Simulation summary

formula	case	method	remark	result
Ge–O bond cleavage in GeCl2(OH)-OGeH3 (a cluster model of GeO2) by HCl in aqueous solution	3 extra explicit H2O, [preassociated etchant] = 1 M, associative mechanism	PBE0-D3(BJ)/SMD//B3LYP-D4	this method missed its lab check; in ωB97M-V/SMD it lies below a neighboring minimum, so is no barrier from that side	Gibbs free energy change from the isolated reactants to the second transition state (hydrogen transfer) at 25 °C 27.0 kJ/mol
aqueous cleavage of the Si-O bond of Si(OSiH3)(OH)2-OSiH3 (a cluster model of SiO2) by water (helped by acetic acid)	3 extra explicit H2O, [etchant] = 1 M, associative pathway	r2SCAN-D4/SMD//B3LYP-D4	this method missed its lab check; in ωB97M-V/SMD it lies below a neighboring minimum, so is no barrier from that side	Gibbs free energy change from the isolated reactants to the second transition state (hydrogen transfer) at 25 °C 61.1 kJ/mol; free energy of the H-transfer transition state TS3 relative to the isolated reactants at 25 °C 62.6 kJ/mol; Gibbs free energy change at 25 °C on going from the separated reactants to transition state 4 (breaking of the Si-O bond) 72.2 kJ/mol
the aqueous cleavage of the Si-H bond of SiH(SiH3)2-H (a cluster model of silicon) by OH⁻ with N(CH3)4⁺	3 further explicit waters, etchant at 1 mol/L, its parts already together, associative path	LC-ωPBE-D3(BJ)/SMD//B3LYP-D4	this method missed its lab check; no saddle was found, so a constrained structure stands in for it	ΔG_TS2 relative to the free reactants (Si-H breaking, T = 25 °C) 71.9 kJ/mol
wet-etch step in which aqueous OH⁻ breaks the Si-N bond of the SiCN cluster model Si(NH2)3-NHCH3	3 extra explicit H2O, [etchant] = 1 M, associative pathway	LC-ωPBE-D3(BJ)/SMD//B3LYP-D4	this method missed its lab check; in ωB97M-V/SMD it lies below a neighboring minimum, so is no barrier from that side	Gibbs free energy change from the isolated reactants to the second transition state (hydrogen transfer) at 25 °C 47.1 kJ/mol; Gibbs energy ΔG of the Si–N bond-breaking transition state TS3 at 25 °C referenced to infinitely separated reactants 27.0 kJ/mol
aqueous-phase Si–Br bond breaking by F⁻ attack on a Si(SiH3)3–Br cluster representing silicon after halogen etching	3 extra explicit H2O, [etchant] = 1 M, associative pathway	ωB97M-V/SMD//B3LYP-D4	this method missed its lab check; no saddle was found, so a constrained structure stands in for it	ΔG_TS2 relative to the free reactants (Si-Br breaking, T = 25 °C) 3.9 kJ/mol
aqueous cleavage of the Si-C bond of Si(OH)3-C2H5 (a cluster model of a low-k film, as made or after a plasma) by water	3 further explicit waters, in pure water, dissociative path	r2SCAN-D4/SMD//B3LYP-D4	this method missed its lab check; no saddle was found, so a constrained structure stands in for it	Gibbs free energy change ΔG on going from the separated reactants to the second TS (Si–O bond formation) at 25 °C 122.0 kJ/mol
the aqueous cleavage of the Si-C bond of Si(OH)3-CH2SiH3 (a cluster model of SiC or SiCO) by acid hydrolysis with H3O⁺	2 further explicit waters, etchant at 1 mol/L, dissociative path	PBE0-D3(BJ)/SMD//B3LYP-D4	this method missed its lab check; no saddle was found, so a constrained structure stands in for it; probably too high, as the hydronium must stay beside the bond	Gibbs energy of the second transition state relative to the separated reactants (Si-C breaks, 25 °C) 132.5 kJ/mol
aqueous-phase attack of the OH⁻ ion that cleaves the Si–N bond of Si(NHSiH3)2F-NHSiH3 (a cluster representing silicon nitride)	3 extra explicit H2O, [etchant] = 1 M, associative pathway	PBE0-D3(BJ)/SMD//B3LYP-D4	this method missed its lab check; in ωB97M-V/SMD it lies below a neighboring minimum, so is no barrier from that side	Gibbs free energy change from the isolated reactants to the second transition state (hydrogen transfer) at 25 °C 21.3 kJ/mol
ethylenediamine-assisted hydrolysis of the Si–Si bond in the silicon cluster model Si(SiH3)F2-SiH3 in aqueous solution	3 extra explicit H2O, [etchant] = 1 M, associative pathway	LC-ωPBE-D3(BJ)/SMD//B3LYP-D4	this method missed its lab check; in ωB97M-V/SMD it lies below a neighboring minimum, so is no barrier from that side	Gibbs free energy change from the isolated reactants to the second transition state (hydrogen transfer) at 25 °C -23.0 kJ/mol
reaction GeH(GeH3)2-GeH3 + H2O (Ge-Ge cleavage, aqueous, Ge cluster model)	in neat water with 3 additional explicit waters, direct route without adduct formation	r2SCAN-D4/SMD//B3LYP-D4	this method missed its lab check; in ωB97M-V/SMD it lies below a neighboring minimum, so is no barrier from that side	Gibbs free energy change from the isolated reactants to the second transition state (hydrogen transfer) at 25 °C 149.2 kJ/mol; free energy of the H-transfer transition state TS3 relative to the isolated reactants at 25 °C 142.7 kJ/mol
the aqueous cleavage of the Si-Si bond of SiH2(OH)-Si(SiH3)3 (a cluster model of silicon) by OH⁻	3 further explicit waters, etchant at 1 mol/L, associative path	LC-ωPBE-D3(BJ)/SMD//B3LYP-D4	this method missed its lab check; in ωB97M-V/SMD it lies below a neighboring minimum, so is no barrier from that side	G_rel of the second TS (Si–Si bond rupture, 25 °C, zero at the isolated reactants) 15.7 kJ/mol
hydrolysis of the Ga–P bond in the GaP cluster model Ga(OH)2(H2O)-PH2 by H2O in aqueous solution	hydrolyzed in pure water, 4 more waters included explicitly	ωB97M-V/SMD//B3LYP-D4	this method missed its lab check; in ωB97M-V/SMD it lies below a neighboring minimum, so is no barrier from that side; includes the metal's uptake of water; the metal may hold too few waters	ΔG_TS2 relative to the free reactants (Ga-P breaking, T = 25 °C) 4.3 kJ/mol
Si–N bond rupture upon HF attack on the silicon nitride model compound SiF3-NH2 in aqueous media	3 extra explicit H2O, [etchant] = 1 M, associative pathway	ωB97M-V/SMD//B3LYP-D4	this method missed its lab check; in ωB97M-V/SMD it lies below a neighboring minimum, so is no barrier from that side	Gibbs free energy change from the isolated reactants to the second transition state (hydrogen transfer) at 25 °C -13.0 kJ/mol
silicon nitride wet-etch step in which water, aided by HF, cleaves the Si-N bond of the model cluster Si(NH2)3-NHSiH3 in aqueous solution	3 extra explicit H2O, [etchant] = 1 M, associative pathway	ωB97M-V/C-PCM//B3LYP-D4	this method missed its lab check; in ωB97M-V/SMD it lies below a neighboring minimum, so is no barrier from that side	Gibbs free energy of TS2 (2 H transfers) relative to the separated reactants at 25 °C 22.9 kJ/mol
the aqueous cleavage of the Si-N bond of Si(CH3)(OH)2-NHSiH3 (a cluster model of SiCN) by HF with H3O⁺	3 further explicit waters, etchant at 1 mol/L, its parts already together, associative path	r2SCAN-D4/SMD//B3LYP-D4	this method missed its lab check; in ωB97M-V/SMD it lies below a neighboring minimum, so is no barrier from that side	Gibbs free energy change from the isolated reactants to the second transition state (hydrogen transfer) at 25 °C -6.3 kJ/mol; Gibbs free energy of TS3 (Si-N bond cleavage and H transfer) relative to the separated reactants at 25 °C -8.6 kJ/mol
acidic B–O hydrolysis by H3O⁺(aq) in borosilicate glass modeled as the B(OH)2–OSi(OH)3 cluster	1 further explicit water, etchant at 1 mol/L, associative path	ωB97M-V/C-PCM//B3LYP-D4	this method missed its lab check; in ωB97M-V/SMD it lies below a neighboring minimum, so is no barrier from that side; with so few waters the separated reactants lie too high, so the etchant seems too reactive	Gibbs free energy change from the isolated reactants to the second transition state (hydrogen transfer) at 25 °C 66.4 kJ/mol
silicon–bromine bond cleavage by HF in aqueous media on a halogen-etched silicon surface modeled as a SiH2(SiH3)–Br cluster	3 extra explicit H2O, [etchant] = 1 M, associative pathway	LC-ωPBE-D3(BJ)/SMD//B3LYP-D4	this method missed its lab check; no saddle was found, so a constrained structure stands in for it	ΔG_TS2 relative to the free reactants (Si-Br breaking, T = 25 °C) 35.6 kJ/mol
aqueous cleavage of the Si-N bond of Si(OH)3-N(SiH3)2 (a cluster model of silicon nitride) by water (helped by NH4⁺)	3 extra explicit H2O, [etchant] = 1 M, associative pathway	r2SCAN-D4/SMD//B3LYP-D4	this method missed its lab check; in ωB97M-V/SMD it lies below a neighboring minimum, so is no barrier from that side	Gibbs free energy of TS2 (Si–N bond cleavage with 2 H transfers) relative to the separated reactants at 25 °C 73.0 kJ/mol
combined attack by HF(aq) and H3O⁺(aq) on the SiON model cluster Si(NH2)3-OSiH3 with rupture of the Si–O bond	3 extra explicit H2O, [preassociated etchant] = 1 M, associative mechanism	LC-ωPBE-D3(BJ)/SMD//B3LYP-D4	this method missed its lab check; in ωB97M-V/SMD it lies below a neighboring minimum, so is no barrier from that side	Gibbs free energy of TS2 (2 H transfers) relative to the separated reactants at 25 °C -71.9 kJ/mol; free energy of the H-transfer transition state TS4 relative to the isolated reactants at 25 °C -94.5 kJ/mol
H3PO4-induced Si–O bond rupture in the HSQ model compound SiH(OSiH3)2–OSiH3 in aqueous media	3 extra explicit H2O, [etchant] = 1 M, associative pathway	r2SCAN-D4/SMD//B3LYP-D4	this method missed its lab check; in ωB97M-V/SMD it lies below a neighboring minimum, so is no barrier from that side	Gibbs energy of the Si–O cleavage/H-transfer transition state TS2 at 25 °C relative to the reactants at infinite separation 60.4 kJ/mol
aqueous cleavage of the Si-O bond of Si(OSi(OH)3)2(OH)-OSi(OH)3 (a cluster model of SiO2) by HF	3 extra explicit H2O, [etchant] = 1 M, associative pathway	ωB97M-V/SMD//B3LYP-D4	this method missed its lab check; in ωB97M-V/SMD it lies below a neighboring minimum, so is no barrier from that side	Gibbs energy of the Si–O cleavage/H-transfer transition state TS2 at 25 °C relative to the reactants at infinite separation 48.4 kJ/mol
reaction GeF3-GeH3 + H2O (Ge-Ge cleavage, aqueous, Ge cluster model)	microsolvated by 3 additional waters, in pure water, associative channel	ωB97M-V/SMD//B3LYP-D4	this method missed its lab check; in ωB97M-V/SMD it lies below a neighboring minimum, so is no barrier from that side	Gibbs free energy change ΔG on going from the separated reactants to the second TS (Ge–O bond formation) at 25 °C 25.8 kJ/mol
Ga–P bond scission in Ga(OH)2(H2O)-PH2, a molecular model of GaP, via acidic hydrolysis with H3O⁺ in water	1 further explicit water, etchant at 1 mol/L, hydrolysis	r2SCAN-D4/SMD//B3LYP-D4	this method missed its lab check; in ωB97M-V/SMD it lies below a neighboring minimum, so is no barrier from that side; includes the metal's uptake of water; the metal may hold too few waters; with so few waters the separated reactants lie too high, so the etchant seems too reactive	ΔG_TS2 relative to the free reactants (Ga-P breaking, T = 25 °C) -1.7 kJ/mol
reaction Ge(GeH3)F2-GeH3 + H2O (Ge-Ge cleavage, aqueous, Ge cluster model)	in neat water with 3 additional explicit waters, direct route without adduct formation	PBE0-D3(BJ)/SMD//B3LYP-D4	this method missed its lab check; in ωB97M-V/SMD it lies below a neighboring minimum, so is no barrier from that side	Gibbs free energy change from the isolated reactants to the second transition state (hydrogen transfer) at 25 °C 123.5 kJ/mol
hydrolytic Si–N scission by the acid H3O⁺(aq) in a Si(NH2)F2-NHSiH3 cluster representing silicon nitride	3 extra explicit H2O, [etchant] = 1 M, associative pathway	LC-ωPBE-D3(BJ)/SMD//B3LYP-D4	this method missed its lab check; in ωB97M-V/SMD it lies below a neighboring minimum, so is no barrier from that side	Gibbs free energy change from the isolated reactants to the second transition state (hydrogen transfer) at 25 °C -13.5 kJ/mol
Mo–O bond cleavage in MoO2(OH)-OMoO2OH (a cluster model of MoO3) by H2SO4 in aqueous solution	3 extra explicit H2O, [preassociated etchant] = 1 M, via initial coordination of the entering group to the metal	PBE0-D3(BJ)/SMD//B3LYP-D4	this method missed its lab check; no saddle was found, so a constrained structure stands in for it; in ωB97M-V/SMD it lies below a neighboring minimum, so is no barrier from that side; includes the metal's uptake of water; the metal may hold too few waters; forms with a further bridge, which can be much lower, were left out	ΔG_TS2 relative to the free reactants (Mo-O breaking, T = 25 °C) 27.5 kJ/mol
acid hydrolysis of the Si–N bond of Si(OH)2-NH in the Si(OH)2NH(SiH2NH)2 ring (silicon nitride cluster model) with H3O⁺ in aqueous solution	3 extra explicit H2O, [etchant] = 1 M, associative pathway	ωB97M-V/C-PCM//B3LYP-D4	this method missed its lab check; in ωB97M-V/SMD it lies below a neighboring minimum, so is no barrier from that side	Gibbs free energy of TS2 (2 H transfers) relative to the separated reactants at 25 °C 38.8 kJ/mol; Gibbs energy ΔG of the Si–N bond-breaking transition state TS3 at 25 °C referenced to infinitely separated reactants 44.3 kJ/mol
wet-etch step in which aqueous HF2⁻ breaks the Si-O bond of the SiO2 cluster model Si(OSiH3)(OH)2-OSiH3	3 extra explicit H2O, [etchant] = 1 M, associative pathway	ωB97M-V/C-PCM//B3LYP-D4	this method missed its lab check; in ωB97M-V/SMD it lies below a neighboring minimum, so is no barrier from that side; the vibrations don't confirm a saddle	Gibbs free energy change from the isolated reactants to the second transition state (hydrogen transfer) at 25 °C 36.6 kJ/mol
aqueous-phase Si–Br bond cleavage by H2O in a SiH2(SiH3)–Br cluster representing silicon after halogen etching	microsolvated by 3 additional waters, in pure water, associative channel	DLPNO-CCSD(T)/CBS//B3LYP-D4 plus ωB97M-V/SMD solvation	this method missed its lab check; in ωB97M-V/SMD it lies below a neighboring minimum, so is no barrier from that side	Gibbs energy of the Si–Br cleavage/H-transfer transition state TS2 at 25 °C relative to the reactants at infinite separation 23.0 kJ/mol
B–O bond scission by HF(aq) in the B(OH)2-OSi(OH)3 cluster model of borosilicate glass	3 extra explicit H2O, [etchant] = 1 M, associative pathway	PBE0-D3(BJ)/SMD//B3LYP-D4	this method missed its lab check; in ωB97M-V/SMD it lies below a neighboring minimum, so is no barrier from that side	Gibbs free energy change from the isolated reactants to the second transition state (hydrogen transfer) at 25 °C 26.4 kJ/mol
Al-O cleavage reaction in the wet etch of Al silicate by aqueous H2PO4⁻ (model cluster Al(OH)2(H2O)-OSi(OH)3)	microsolvated by 3 extra waters, 1 mol/L etchant, metal binds the entering ligand first	PBE0-D3(BJ)/SMD//B3LYP-D4	this method missed its lab check; in ωB97M-V/SMD it lies below a neighboring minimum, so is no barrier from that side; includes the metal's uptake of water; the metal may hold too few waters; forms with a further bridge, which can be much lower, were left out	Gibbs free energy change from the isolated reactants to the second transition state (hydrogen transfer) at 25 °C -33.8 kJ/mol
the aqueous cleavage of the Si-N bond of Si(NH2)3-NHSiH3 (a cluster model of silicon nitride) by NH3	3 further explicit waters, etchant at 1 mol/L, associative path	ωB97M-V/SMD//B3LYP-D4	this method missed its lab check; in ωB97M-V/SMD it lies below a neighboring minimum, so is no barrier from that side	Gibbs free energy change from the isolated reactants to the second transition state (hydrogen transfer) at 25 °C 91.6 kJ/mol